r2SCAN predicts that an In atom (neighbours O at 2.15, 2.15, 2.18, 2.25 and 2.39 Å; H at 1.84 Å; nearest metal Zn at 3.22 Å; 1.84 Å from the defect) at interstitial H (charge -1; as H on metal; nearest metals In at 1.8 Å, Ga at 1.9 Å, Ga at 2.7 Å, Ga at 3.2 Å and In at 3.2 Å) in a-In–Ga–Zn–O with cation ratio In:Ga:Zn = 2:1:1 (remark: not checked against measurements; a learned potential made the glass; the structure isn't a minimum in HSE06; usually not the lowest form at this charge; includes a lasting rearrangement of the glass; without the cell's charged background, about 0.2 eV higher per unit of positive charge; with the core hole its sign may differ) has an initial-state contribution to the In 1s binding energy shift from the average over In atoms in the defect-free film of 0.20 eV and a defect-induced initial-state shift in the In 1s binding energy of the same atom of -0.07 eV. r2SCAN predicts that an In atom (bonded to 5 O and 1 H; to 6 O without the defect; 2.33 Å from the defect) at an O vacancy holding one H (charge +1; as H on metal; the missing O was bonded to 4 In; nearest metals In at 2.2 Å, In at 2.2 Å, In at 2.4 Å, In at 2.6 Å and In at 3.6 Å) in amorphous In-Ga-O with In:Ga = 2:1 (remark: not checked against measurements; a learned potential made the glass; without the cell's charged background, about 0.2 eV higher per unit of positive charge; with the core hole its sign may differ) has an initial-state contribution to the In 1s binding energy shift from the average over In atoms in the defect-free film of 0.54 eV and a defect-induced initial-state shift in the In 1s binding energy of the same atom of 0.50 eV. r2SCAN gives an In atom (bonded to 6 O; 3.28 Å from the defect) at interstitial H (charge +1; as a hydroxyl; nearest metals In at 2.5 Å, In at 2.5 Å, In at 2.8 Å, In at 3.0 Å and In at 3.3 Å) in a-In–Ga–Zn–O with cation ratio In:Ga:Zn = 4:1:1 (remark: not checked against measurements; a learned potential made the glass; without the cell's charged background, about 0.2 eV higher per unit of positive charge; with the core hole its sign may differ) an initial-state contribution to the In 1s binding energy shift from the average over In atoms in the defect-free film of 0.09 eV and a defect-induced initial-state shift in the In 1s binding energy of the same atom of 0.04 eV. r2SCAN predicts that an In atom (bonded to 6 O; 3.89 Å from the defect) at an O vacancy with one H 2.5 Å away (charge -1; as H on metal; the missing O was bonded to 3 In; the metals nearest to the vacant site are In at 1.6 Å, In at 1.9 Å, In at 2.2 Å, Ga at 3.2 Å and In at 3.5 Å) in amorphous In-Ga-O with In:Ga = 1:1 (remark: not checked against measurements; a learned potential made the glass; metals trap two of the electrons, and in HSE06 such forms are almost never as stable as charge +1; without the cell's charged background, about 0.2 eV higher per unit of positive charge; with the core hole its sign may differ) has an initial-state contribution to the In 1s binding energy shift from the average over In atoms in the defect-free film of -0.09 eV and a defect-induced initial-state shift in the In 1s binding energy of the same atom of -0.03 eV. r2SCAN gives an In atom (bonded to 5 O; to 6 O without the defect; 2.55 Å from the defect) at an O vacancy holding one H (charge +1; as H on metal; the missing O was bonded to 2 In and 2 Ga; nearest metals Ga at 1.9 Å, In at 2.3 Å, Ga at 2.4 Å, In at 2.5 Å and Ga at 3.4 Å) in amorphous In-Ga-O with In:Ga = 3:1 (remark: not checked against measurements; a learned potential made the glass; the structure isn't a minimum in HSE06; includes a lasting rearrangement of the glass; without the cell's charged background, about 0.2 eV higher per unit of positive charge; with the core hole its sign may differ) an initial-state contribution to the In 1s binding energy shift from the average over In atoms in the defect-free film of 0.20 eV and a defect-induced initial-state shift in the In 1s binding energy of the same atom of 0.29 eV. r2SCAN gives an In atom (bonded to 5 O and 1 H; to 5 O without the defect; 1.90 Å from the defect) at interstitial H (charge -1; as H on metal; nearest metals In at 1.8 Å, In at 1.9 Å, Zn at 2.2 Å, Zn at 3.5 Å and In at 3.5 Å) in amorphous In-Zn oxide (In:Zn = 5:1) (remark: not checked against measurements; a learned potential made the glass; usually not the lowest form at this charge; without the cell's charged background, about 0.2 eV higher per unit of positive charge; with the core hole its sign may differ) an initial-state contribution to the In 1s binding energy shift from the average over In atoms in the defect-free film of -0.22 eV and a defect-induced initial-state shift in the In 1s binding energy of the same atom of 0.14 eV. r2SCAN predicts that an In atom (with a share of the trapped electrons; neighbours O at 2.17, 2.18, 2.50 and 2.53 Å; nearest metal Zn at 2.66 Å; 1.79 Å from the defect) at an O vacancy holding one H (charge -1; as H on metal; the missing O was bonded to 1 In and 3 Zn; nearest metals Zn at 1.7 Å, In at 1.8 Å, Zn at 2.2 Å, Zn at 2.5 Å and Zn at 3.5 Å) in a-In–Ga–Zn–O with cation ratio In:Ga:Zn = 1:1:2 (remark: not checked against measurements; a learned potential made the glass; it may ionize in a larger cell; metals trap two of the electrons, and in HSE06 such forms are almost never as stable as charge +1; without the cell's charged background, about 0.2 eV higher per unit of positive charge; with the core hole its sign may differ) has an initial-state contribution to the In 1s binding energy shift from the average over In atoms in the defect-free film of -0.02 eV and a defect-induced initial-state shift in the In 1s binding energy of the same atom of -0.01 eV. r2SCAN predicts that an In atom (neighbours O at 2.12, 2.17, 2.17, 2.21 and 2.36 Å; H at 1.92 Å; nearest metal In at 3.14 Å; 1.92 Å from the defect) at an O vacancy holding one H (charge +1; as H on metal; the missing O was bonded to 3 In and 1 Zn; nearest metals In at 2.1 Å, In at 2.2 Å, Zn at 2.6 Å, In at 2.7 Å and Zn at 2.9 Å) in a-In–Ga–Zn–O with cation ratio In:Ga:Zn = 3:1:1 (remark: not checked against measurements; a learned potential made the glass; without the cell's charged background, about 0.2 eV higher per unit of positive charge; with the core hole its sign may differ) has an initial-state contribution to the In 1s binding energy shift from the average over In atoms in the defect-free film of 0.20 eV and a defect-induced initial-state shift in the In 1s binding energy of the same atom of 0.30 eV. r2SCAN predicts that an In atom (bonded to 6 O; 3.06 Å from the defect) at interstitial H (charge -1; as a hydroxyl; nearest metals In at 2.7 Å, In at 2.8 Å, In at 2.8 Å, In at 3.0 Å and In at 3.0 Å) in a-In–Ga–Zn–O with cation ratio In:Ga:Zn = 10:1:1 (remark: not checked against measurements; a learned potential made the glass; metals trap two of the electrons, and in HSE06 such forms are almost never as stable as charge +1; includes a lasting rearrangement of the glass; without the cell's charged background, about 0.2 eV higher per unit of positive charge; with the core hole its sign may differ) has an initial-state contribution to the In 1s binding energy shift from the average over In atoms in the defect-free film of -0.39 eV and a defect-induced initial-state shift in the In 1s binding energy of the same atom of 0.07 eV. r2SCAN predicts that an In atom (bonded to 5 O and 1 H; to 5 O without the defect; 2.07 Å from the defect) at an O vacancy holding two H (charge 0; as two H on metals; the missing O was bonded to 3 In and 1 Zn; nearest metals Zn at 1.9 Å, In at 2.1 Å, In at 2.2 Å, In at 2.8 Å and In at 3.0 Å) in amorphous In-Zn-O with In:Zn = 1:1 (remark: not checked against measurements; a learned potential made the glass; with the core hole its sign may differ) has an initial-state contribution to the In 1s binding energy shift from the average over In atoms in the defect-free film of -0.17 eV and a defect-induced initial-state shift in the In 1s binding energy of the same atom of -0.03 eV. r2SCAN predicts that an In atom (bonded to 4 O and 1 H; to 6 O without the defect; 1.92 Å from the defect) at interstitial H (charge -1; as H on metal; nearest metals In at 1.9 Å, In at 1.9 Å, In at 2.5 Å, In at 3.1 Å and In at 3.4 Å) in amorphous In-Zn-O with In:Zn = 2:1 (remark: not checked against measurements; a learned potential made the glass; the structure isn't a minimum in HSE06; usually not the lowest form at this charge; includes a lasting rearrangement of the glass; without the cell's charged background, about 0.2 eV higher per unit of positive charge; with the core hole its sign may differ) has an initial-state contribution to the In 1s binding energy shift from the average over In atoms in the defect-free film of 0.26 eV and a defect-induced initial-state shift in the In 1s binding energy of the same atom of 0.35 eV. r2SCAN gives an In atom (bonded to 5 O; 3.95 Å from the defect) at an O vacancy holding one H (charge +1; as H on metal; the missing O was bonded to 2 In and 1 Ga; nearest metals Ga at 1.9 Å, In at 1.9 Å, In at 2.5 Å, Ga at 2.9 Å and Zn at 3.0 Å) in a-In–Ga–Zn–O with cation ratio In:Ga:Zn = 2:3:1 (remark: not checked against measurements; a learned potential made the glass; without the cell's charged background, about 0.2 eV higher per unit of positive charge; with the core hole its sign may differ) an initial-state contribution to the In 1s binding energy shift from the average over In atoms in the defect-free film of 0.21 eV and a defect-induced initial-state shift in the In 1s binding energy of the same atom of 0.02 eV. r2SCAN gives an In atom (bonded to 5 O; 3.42 Å from the defect) at interstitial H (charge -1; as H on metal; nearest metals Zn at 1.7 Å, Zn at 1.7 Å, Zn at 3.1 Å, Zn at 3.1 Å and Zn at 3.3 Å) in a-In–Ga–Zn–O with cation ratio In:Ga:Zn = 1:3:6 (remark: not checked against measurements; a learned potential made the glass; usually not the lowest form at this charge; without the cell's charged background, about 0.2 eV higher per unit of positive charge; with the core hole its sign may differ) an initial-state contribution to the In 1s binding energy shift from the average over In atoms in the defect-free film of -0.12 eV and a defect-induced initial-state shift in the In 1s binding energy of the same atom of 0.10 eV. r2SCAN gives an In atom (bonded to 5 O and 1 H; to 6 O without the defect; 1.93 Å from the defect) at an O vacancy holding two H (charge 0; as two H on metals; the missing O was bonded to 2 In and 2 Zn; nearest metals In at 2.2 Å, In at 2.2 Å, Zn at 2.4 Å, Zn at 3.1 Å and Zn at 3.1 Å) in a-In–Ga–Zn–O with cation ratio In:Ga:Zn = 2:1:3 (remark: not checked against measurements; a learned potential made the glass; with the core hole its sign may differ) an initial-state contribution to the In 1s binding energy shift from the average over In atoms in the defect-free film of -0.26 eV and a defect-induced initial-state shift in the In 1s binding energy of the same atom of 0.11 eV. r2SCAN predicts that an In atom (bonded to 5 O; 3.96 Å from the defect) at an O vacancy (charge 0; the missing O was bonded to 1 In, 1 Ga and 2 Zn; nearest metals Ga at 1.4 Å, Zn at 1.6 Å, Zn at 1.7 Å, In at 2.7 Å and Zn at 3.3 Å) in a-In–Ga–Zn–O with cation ratio In:Ga:Zn = 5:1:6 (remark: not checked against measurements; a learned potential made the glass; with the core hole its sign may differ) has an initial-state contribution to the In 1s binding energy shift from the average over In atoms in the defect-free film of 0.14 eV and a defect-induced initial-state shift in the In 1s binding energy of the same atom of -0.01 eV. r2SCAN predicts that an In atom (neighbours O at 2.08, 2.11, 2.14, 2.17 and 2.21 Å; nearest metal Zn at 3.00 Å; 2.44 Å from the defect) at an O vacancy (charge +2; the missing O was bonded to 3 In and 1 Zn; nearest metals Zn at 2.2 Å, In at 2.4 Å, In at 2.5 Å, In at 2.6 Å and In at 3.0 Å) in a-In–Ga–Zn–O with cation ratio In:Ga:Zn = 5:1:3 (remark: not checked against measurements; a learned potential made the glass; without the cell's charged background, about 0.2 eV higher per unit of positive charge; with the core hole its sign may differ) has an initial-state contribution to the In 1s binding energy shift from the average over In atoms in the defect-free film of 0.54 eV and a defect-induced initial-state shift in the In 1s binding energy of the same atom of 0.41 eV. r2SCAN predicts that an In atom (bonded to 5 O; 3.25 Å from the defect) at an O vacancy holding two H (charge +2; as one H on metal and a hydroxyl; the missing O was bonded to 1 In and 3 Zn; nearest metals Zn at 1.7 Å, In at 1.9 Å, Zn at 2.2 Å, Zn at 2.7 Å and In at 3.3 Å) in amorphous In-Zn-O with In:Zn = 1:2 (remark: not checked against measurements; a learned potential made the glass; without the cell's charged background, about 0.2 eV higher per unit of positive charge; with the core hole its sign may differ) has an initial-state contribution to the In 1s binding energy shift from the average over In atoms in the defect-free film of 0.37 eV and a defect-induced initial-state shift in the In 1s binding energy of the same atom of 0.23 eV. r2SCAN gives an In atom (bonded to 5 O; 2.85 Å from the defect) at interstitial H (charge -1; as a hydroxyl; nearest metals Zn at 2.5 Å, Zn at 2.6 Å, Zn at 2.7 Å, Zn at 2.7 Å and Zn at 2.8 Å) in amorphous In-Zn-O with In:Zn = 1:3 (remark: not checked against measurements; a learned potential made the glass; it may ionize in a larger cell; metals trap two of the electrons, and in HSE06 such forms are almost never as stable as charge +1; includes a lasting rearrangement of the glass; without the cell's charged background, about 0.2 eV higher per unit of positive charge; with the core hole its sign may differ) an initial-state contribution to the In 1s binding energy shift from the average over In atoms in the defect-free film of -0.31 eV and a defect-induced initial-state shift in the In 1s binding energy of the same atom of 0.02 eV. r2SCAN predicts that an In atom (bonded to 4 O and 1 H; to 5 O without the defect; 1.92 Å from the defect) at interstitial H (charge -1; as H on metal; nearest metals Ga at 1.7 Å, In at 1.9 Å, In at 2.3 Å, Zn at 3.2 Å and Ga at 3.5 Å) in a-In–Ga–Zn–O with cation ratio In:Ga:Zn = 3:1:2 (remark: not checked against measurements; a learned potential made the glass; usually not the lowest form at this charge; without the cell's charged background, about 0.2 eV higher per unit of positive charge; with the core hole its sign may differ) has an initial-state contribution to the In 1s binding energy shift from the average over In atoms in the defect-free film of 0.49 eV and a defect-induced initial-state shift in the In 1s binding energy of the same atom of 0.09 eV. r2SCAN gives an In atom (bonded to 5 O; 2.95 Å from the defect) at interstitial H (charge -1; as H on metal; nearest metals In at 1.8 Å, Ga at 2.3 Å, Ga at 2.5 Å, In at 3.0 Å and In at 3.1 Å) in amorphous In-Ga-O with In:Ga = 1:2 (remark: not checked against measurements; a learned potential made the glass; usually not the lowest form at this charge; without the cell's charged background, about 0.2 eV higher per unit of positive charge; with the core hole its sign may differ) an initial-state contribution to the In 1s binding energy shift from the average over In atoms in the defect-free film of 0.47 eV and a defect-induced initial-state shift in the In 1s binding energy of the same atom of -0.05 eV. r2SCAN predicts that an In atom (bonded to 5 O; 3.50 Å from the defect) at an O vacancy (charge +2; the missing O was bonded to 3 In; nearest metals In at 2.3 Å, In at 2.3 Å, In at 2.6 Å, In at 3.0 Å and In at 3.5 Å) in amorphous form of In2O3 (remark: not checked against measurements; a learned potential made the glass; includes a lasting rearrangement of the glass; without the cell's charged background, about 0.2 eV higher per unit of positive charge; with the core hole its sign may differ) has an initial-state contribution to the In 1s binding energy shift from the average over In atoms in the defect-free film of 0.40 eV and a defect-induced initial-state shift in the In 1s binding energy of the same atom of -0.10 eV. r2SCAN gives an In atom (bonded to 6 O; 3.22 Å from the defect) at interstitial H (charge -1; as a hydroxyl; nearest metals In at 2.4 Å, In at 2.6 Å, Zn at 2.6 Å, Zn at 2.8 Å and Ga at 2.9 Å) in a-InGaZnO4 obtained at a quenching rate of 270 K ps⁻¹ (remark: not checked against measurements; a learned potential made the glass; it may ionize in a larger cell; metals trap two of the electrons, and in HSE06 such forms are almost never as stable as charge +1; includes a lasting rearrangement of the glass; without the cell's charged background, about 0.2 eV higher per unit of positive charge; with the core hole its sign may differ) an initial-state contribution to the In 1s binding energy shift from the average over In atoms in the defect-free film of 0.09 eV and a defect-induced initial-state shift in the In 1s binding energy of the same atom of 0.16 eV. r2SCAN predicts that an In atom (with a share of the trapped electrons; neighbours O at 2.15, 2.20, 2.22 and 2.28 Å; nearest metal Zn at 2.74 Å; 2.74 Å from the defect) at an O vacancy holding one H (charge -1; as H on metal; the missing O was bonded to 1 In and 3 Zn; nearest metals Zn at 1.8 Å, Zn at 2.0 Å, Zn at 2.2 Å, In at 2.7 Å and Zn at 3.0 Å) in amorphous In-Zn-O with In:Zn = 1:5 (remark: not checked against measurements; a learned potential made the glass; it may ionize in a larger cell; metals trap two of the electrons, and in HSE06 such forms are almost never as stable as charge +1; includes a lasting rearrangement of the glass; without the cell's charged background, about 0.2 eV higher per unit of positive charge; with the core hole its sign may differ) has an initial-state contribution to the In 1s binding energy shift from the average over In atoms in the defect-free film of 0.10 eV and a defect-induced initial-state shift in the In 1s binding energy of the same atom of 0.03 eV. r2SCAN gives an In atom (bonded to 6 O; 3.47 Å from the defect) at interstitial H (charge -1; as H on metal; nearest metals In at 1.8 Å, Ga at 2.4 Å, Ga at 2.9 Å, In at 2.9 Å and Zn at 3.0 Å) in amorphous In-Ga-Zn oxide (In:Ga:Zn = 3:2:1) (remark: not checked against measurements; a learned potential made the glass; usually not the lowest form at this charge; without the cell's charged background, about 0.2 eV higher per unit of positive charge; with the core hole its sign may differ) an initial-state contribution to the In 1s binding energy shift from the average over In atoms in the defect-free film of -0.11 eV and a defect-induced initial-state shift in the In 1s binding energy of the same atom of -0.02 eV.